Computed values

Calculations on the gas-phase DEA reaction HfF4(CO) + e⁻ → HfF3(CO)⁻ + F with ωB97M-V//ωB97X-D3(BJ) (remark: not checked against measurements) yield a thermochemical threshold energy at 0 K of 5.17 eV.
Calculations on a vacuum-separated HfO2 (111) slab containing 5 cation planes and constructed from the non-centrosymmetric orthorhombic structure (space group Pca2_1) (c as polar axis, F⁻ bound to the positive polar surface and F on O sites of the negative one, areal density 2 per 45 Å² each) with one-shot HSE06 on r2SCAN+rVV10 orbitals and geometries (remark: not checked against measurements; includes the effect of the field from its faces' net charge) yield an excess energy per surface area (mean of both faces, relative to the crystal and free HF and H2O at 0 K) of 0.439 J/m², an energy relative to the bulk monoclinic (P21/c) phase and free HF and H2O at 0 K of 195.0 meV per cation and an energy change from the bare film (per pair of charges put on the faces, taking up HF and giving off H2O, negative if favorable) of -2.572 eV.